Computed values

gaseous TaHCl4⁺ (doublet, cation of: tetrachlorohydridotantalum) was studied in ωB97X-D3(BJ), where its distance between Ta and H equals 2.343 Å, its shortest centre–ligand Ta–Cl bond distance equals 2.206 Å, its longest Ta–Cl distance from the central atom to a ligand equals 2.213 Å, its minimum bond angle θ(Cl–Ta–Cl) equals 105 °, its largest Cl–Ta–Cl bond angle equals 113 ° and its narrowest Cl–Ta–H angle equals 74 °.
the gas-phase ligand exchange Ta(CH3)3Cl2 + BH3 → TaH(CH3)2Cl2 + BH2CH3 was studied in ωB97X-D3(BJ), where its Ta-H distance (new bond, first product) equals 1.75 Å, its Mayer bond order (MBO) of the newly formed Ta–H bond in the first product equals 0.98, its Hirshfeld charge q(Ta) in the first product equals 0.63 e, its interatomic distance R(B-C) of the newly created bond in the second product equals 1.56 Å, its MBO of the newly formed B–C bond in product 2 equals 1.16 and its charge on the boron centre in the second product by Hirshfeld partitioning equals 0.18 e.
Within ωB97X-D3(BJ), gaseous TaH3⁻ (quartet, anion of: tantalum trihydride) is found to have a centre-to-ligand Ta–H distance of 1.860 Å and a H–Ta–H angle of 113 °.
Within PBE0-D3(BJ), gaseous TaH (remark: spin-orbit coupling is treated only roughly; a ground state's spin is unsure) is found to have a Ta-H bond distance, center to ligand of 1.738 Å, an intrinsic atomic orbital charge on the central Ta of 0.23 e and a Bader partial charge on the Ta centre of 0.45 e.